First-principles data

| compound | symmetry | theory | net magnetic moment [μB per atom] |
|---|---|---|---|
| NiFe3O | Pm-3m | DFT (LDA) | 1.45 |